Calculated properties

Au5AgZn4(110) surface in P4/mmm, 6.4 Å film by PBEsol → WF 4.83 eV
1T-titanium ditelluride in P-3m1, Co substitutional on Ti (Co_Ti), 1 in 9 by PBEsol (remark: doubtful: it includes the strain energy of another functional's geometry) → substitutional energy 2.33 eV